| compound | symmetry | case | functional | remark | result |
|---|---|---|---|---|---|
| triclinic La₆As₂P₃Se | P1̄, #2 | point defect Si_As, 1 in 6 | HISS | - | DOS near EF (about ±0.4 eV) 0.144 states/eV per atom |
| SnGe3S2Se2 | R3m | - | r2SCAN | doubtful | theoretical minimum direct band gap 0.266 eV |
| GeSi3 | P-4m2 | (100) surface, 9.7 Å film, hydrogen-capped | LDA | - | CBM depth below vacuum 3.48 eV |
| Sc3IrO6 | R-3 | neutral Ir vacancy (site 2 of 2), 40-atom cell | LDA | doubtful | total spin moment per cell 0.000 μ_B; maximum spin magnetic moment on a single atom 0.001 μ_B |
| trigonal SnPtS₂Te₂ | P3m1, #156 | point defect As_S (site 1 of 2), 1 in 8 | r²SCAN+rVV10 | - | DOS near EF (about ±0.4 eV) 0.214 states/eV per atom |
| TiRuRhZn | - | thin (110)-oriented layer, about 8 Å thick, with Pd for the outermost Rh | mBEEF | - | E_vac − EF 4.53 eV |
| orthorhombic Ca₄BiAsO | Cmcm, #63 | - | r2SCAN | - | density 4.409 g/cc; average nearest-neighbor distance ⟨dNN⟩ 2.659 angstrom; cell parameter a 6.546 angstrom; unit-cell edge length b 16.10 angstrom; unit-cell edge length c 6.578 angstrom; average bond length from Bi to its 9 closest atoms 3.279 angstrom |
| tetragonal Na₄SnSe₄(001) | P4̄2₁c, #114 | 14.5 Å film | PBEsol | - | CBM depth below vacuum 4.03 eV |
| trigonal CoAl₃(101̄0) | P3̄m1, #164 | 14.6 Å film | PBEsol | - | E_vac − EF 3.97 eV |
| tetragonal Ba₃ZrTa₂O₉ | P4/mmm, #123 | point defect V_Ba⁰ (site 1 of 2), 30-atom cell | PBEsol | - | DOS near EF (about ±0.4 eV) 0.168 states/eV per atom |
| tetragonal ordered SrSe₀.₈Te₀.₂(100) | I4/m, #87 | 14.9 Å film | GAM | - | ionization energy 4.30 eV |
| ScAuAg | - | thin (110)-oriented layer, about 7 Å thick | GAM | - | DOS near EF (about ±0.2 eV) 0.771 states/eV per atom |
| TiMo2Si2C5 | R3m | W substituting for Ti, 1 in 4 | r²SCAN+SOC | doubtful: it includes the strain energy of another functional's geometry | ΔE_sub 1.29 eV |
| monoclinic Co₂Ru₄Ni₆Cu₃ | C2/m, #12 | - | PBEsol+DMFT | - | largest local d moment surviving at long times in the paramagnet 0.470 μ_B; largest instantaneous d-shell magnetic moment 1.553 μ_B; quasiparticle mass renormalization 1.669 |
| monoclinic Ta₆VMo₅C₂N₆ | Cm, #8 | far pair | HISS | - | DOS near EF (about ±0.4 eV) 0.310 states/eV per atom |
| monoclinic ZnCd₅Se₃Te₃ | Pm, #6 | - | PBEsol | - | cell parameter a 7.614 angstrom; unit-cell edge length b 4.392 angstrom; unit-cell edge length c 10.79 angstrom; density 5.738 g/cc; average nearest-neighbor distance ⟨dNN⟩ 2.645 angstrom; β (conventional cell) 90.10 ° |